HSE06 run on bixbyite In₂O₃ (space group Ia3̄), copper substituting for indium, charge 0, spin 1, on the In site with 6 O at a mean 2.18 Å, about S6 symmetry, nucleus: In with 6 O at 2.14 to 2.23 Å, 6.36 Å from the atom with the most spin, mean of 6 alike (remark: the isotropic part lacks core polarization) finished: principal ¹¹⁵In hyperfine value (smallest in size) = -1.16 MHz, principal ¹¹⁵In hyperfine value (middle in size) = -1.31 MHz, principal ¹¹⁵In hyperfine value (largest in size) = -1.36 MHz